{"compound": "HfTi7N4", "space_group": "No. 38", "system": "P-on-N substitution (PN) (site 1 of 3), 1-in-8 replacement", "method": "r2SCAN meta-GGA", "lattice constant a [Å]": 6.232, "lattice constant b [Å]": 7.076, "lattice constant c [Å]": 7.236, "mean distance from the doped site to its 6 nearest neighbours [Å]": 2.299, "change in volume per atom [%]": 4.876}
{"compound": "HfSiC2 (11-20)", "space_group": "No. 156", "system": "10.0-Å-thick slab", "method": "HSE06@PBE", "electron affinity [eV]": 2.05}
{"compound": "MnNi2Al", "space_group": "Fm-3m", "system": "(110) surface, 6.1 Å film", "method": "DFT (PBEsol)", "work function [eV]": 4.81}
{"compound": "AgPdAl2", "space_group": "No. 225", "method": "DFT (PBE)", "density of states within about 0.4 eV of the Fermi level [states/eV per atom]": 0.207}
{"compound": "body-centered tetragonal zinc oxide (100)", "system": "5.6-Å-thick slab", "method": "rigid-ion Morse (force field)", "surface energy [J/m2]": 0.94}
{"compound": "SnGe (10-10)", "space_group": "No. 194", "system": "10.1-Å-thick slab", "method": "DFT (PBEsol)", "density of states within about 0.2 eV of the Fermi level [states/eV per atom]": 0.435}
{"compound": "Zr3TiN2 (010)", "space_group": "No. 38", "system": "3.8-Å-thick slab", "method": "r2SCAN meta-GGA", "work function [eV]": 3.50}
{"compound": "TaNbC2", "space_group": "No. 166", "method": "SCAN", "density of states within about 0.4 eV of the Fermi level [states/eV per atom]": 0.329}
{"compound": "SrNi2As2", "system": "(101)-oriented slab, film thickness ~8 Å, plane indexed on the ordered lattice, Sb replacing the outermost As atoms", "method": "PW91", "work function [eV]": 4.40}
{"compound": "Al3InSb4", "space_group": "No. 215", "method": "r2SCAN meta-GGA", "formation energy [eV/atom]": -0.25}
{"compound": "SnHf2GeO8", "space_group": "No. 3", "method": "r2SCAN meta-GGA", "volume [Å³/atom]": 11.3}
{"compound": "SnGeSe4", "space_group": "No. 10", "system": "2D slab, 2 layers thick", "method": "PBE+D3(BJ)", "remark": "doubtful", "work function [eV]": 5.67}
{"compound": "SnGe2SeTe2", "space_group": "P3m1", "system": "neutral Te vacancy (6-fold site), 24-atom cell", "method": "HSE06 hybrid DFT", "calculated widest gap near the Fermi level [eV]": 0.526, "calculated gap between filled and empty levels [eV]": 0.526}
{"compound": "diamond cubic silicon (001)", "system": "H-capped slab of thickness 6.8 Å", "lab value": "bulk Si (diamond structure, Fd-3m): band gap = 1.12 eV", "method": "HSE06@PBE", "calculated band gap [eV]": 2.39}
{"compound": "germanium monosulfide (GeS)", "system": "2D slab", "method": "DFT (PBE)", "electron affinity [eV]": 3.36}
{"compound": "Ga2PSb (11-20)", "space_group": "No. 156", "system": "8.1-Å-thick slab", "method": "r2SCAN meta-GGA", "electron affinity [eV]": 3.86}
{"compound": "Ga8Se7S", "system": "neutral Se vacancy (site 1 of 3) in a sheet, 32-atom cell", "method": "HSE06@PBE", "ionization energy [eV]": 5.80}
{"compound": "SnGeSb4Te8", "space_group": "No. 12", "system": "2D slab, 2 layers thick", "method": "HSE06@PBE", "calculated smallest direct gap [eV]": 0.585}
{"compound": "Ti2MoAl", "space_group": "Fm-3m", "system": "(110) surface, 11.1 Å film", "method": "DFT (PBEsol)", "surface energy [J/m2]": 2.27}
{"compound": "Sc5AlN6 (100)", "space_group": "No. 12", "system": "13.4-Å-thick slab", "method": "DFT (PBE)", "mean distance to the nearest neighbour [Å]": 2.161, "distance between the film's outermost nuclei [Å]": 11.02, "shortest distance between two atoms [Å]": 2.102}
{"compound": "ScAl2N3", "space_group": "No. 164", "system": "neutral H interstitial defect (H(i)), 36 atoms per supercell", "method": "DFT (PBE)", "remark": "doubtful: the moment doesn't fit the electron count, so bands are partly filled on this k-mesh", "net spin moment of the cell [μB]": 0.883, "largest spin moment on one atom [μB]": 0.129}
{"compound": "hexagonal tungsten bronze-type aluminum fluoride", "system": "neutral F vacancy (VF) (site 1 of 4), 24 atoms per supercell", "method": "DFT (PBEsol)", "mean outward shift of the defect site's first shell of neighbours [Å]": -0.036, "largest shift of a host atom [Å]": 0.128}
{"compound": "lanthanum sulfide (La2S3)", "space_group": "No. 62", "system": "(010) facet, 8.2-Å-thick slab", "method": "PBEsol+D3", "remark": "doubtful: it includes the strain energy of another functional's geometry", "surface energy [J/m2]": 1.24}
{"compound": "VPtSSe3", "space_group": "No. 6", "system": "2D slab, 1 monolayer", "method": "PBE+D3(BJ)", "cleavage energy [J/m2]": 0.59}
{"compound": "PbSi5", "space_group": "P3m1", "method": "PET-OMAD-S (machine-learned potential)", "volume [Å³/atom]": 22.8}
{"compound": "alumina (Al2O3)", "space_group": "No. 58", "system": "(010) facet, 14.6-Å-thick slab", "lab value": "Al2O3 (phase not stated): electron affinity = 1.35 eV", "method": "HSE06@PBE", "electron affinity [eV]": 3.87}
{"compound": "Al2NP", "space_group": "No. 166", "system": "neutral P-on-Al antisite (PAl), pure-element reservoirs, 28-atom supercell", "method": "TPSS", "remark": "doubtful: it includes the strain energy of another functional's geometry", "formation energy [eV]": 0.43}
{"compound": "WMoN2 (110)", "space_group": "No. 25", "system": "5.0-Å-thick slab", "method": "DFT (PBEsol)", "density of states within about 0.2 eV of the Fermi level [states/eV per atom]": 0.541}
{"compound": "TaVO5 (010)", "space_group": "No. 11", "system": "9.3-Å-thick slab", "method": "HSE06 hybrid DFT", "calculated smallest direct gap [eV]": 2.641}
{"compound": "Sc3AlN4", "space_group": "No. 166", "system": "Ge-on-Al substitution (GeAl), 1-in-4 replacement", "method": "DFT (PBE)", "remark": "doubtful: it includes the strain energy of another functional's geometry", "substitution energy [eV]": 3.26}
{"compound": "Hf2ZrSe6", "space_group": "P-3m1", "system": "I substituting for Se (site 1 of 3), 1 in 24", "method": "MACE-MPA-0+D3(BJ) (machine-learned potential)", "substitution energy [eV]": 0.07}
{"compound": "HfGeO4", "space_group": "Cmmm", "system": "neutral Hf vacancy, under -0.8% of biaxial strain in the (010) plane (on the ordered crystal's own axes), 24-atom cell", "method": "RPBE", "remark": "doubtful: the moment doesn't fit the electron count, so bands are partly filled on this k-mesh", "net spin moment of the cell [μB]": 3.66, "largest spin moment on one atom [μB]": 0.766}